First-principles data

Within HSE06-D3(BJ)//r²SCAN+rVV10, the etch step (*N)3Si(NH2) + H2O(g) → (*N)2Si(NH2)(OH) + *NH (H2O breaking the Si-N back bond) on amorphous Si3N4 functionalized with NH2 (4.3/nm²) and NH (4.3/nm²) (at the Si that starts bonded to N at 1.73, N at 1.73, N at 1.79 and N at 1.79 Å, whose 1.79 Å bond breaks, 1.16 nm² cell) (remark: r2SCAN+rVV10 missed its lab check on barriers; its edge-sharing tetrahedra may be unusually reactive; one patch of a glass that a learned potential made; one site of one small amorphous model; the surface is metastable, as it has a lower form) is found to have an activation energy from the adsorbed state of 1.00 eV, an E(TS) − E(separated reactants) of 0.30 eV and an energy barrier for the reverse reaction of 1.75 eV.

the isolated neutral Tc–Sb diatomic system (lowest electronic state found, relative to the separate atoms) was studied in scalar-relativistic ωB97M-V (remark: not checked against measurements), where its interatomic potential at 0.8 Å equals 613.6 eV, its interatomic potential at 0.9 Å equals 384.5 eV, its interatomic potential at 1 Å equals 250.2 eV, its interatomic potential at 1.1 Å equals 165.1 eV, its interatomic potential at 1.2 Å equals 109.3 eV and its interatomic potential at 1.3 Å equals 72.23 eV.